Computed values

Ba4Sc4As3P (#107) | MS-PBEl (remark: doubtful: it includes the strain energy of another functional's geometry) | enthalpy of mixing ΔH_mix from the P4/nmm end members BaScAs and BaScP: 1.043 meV per atom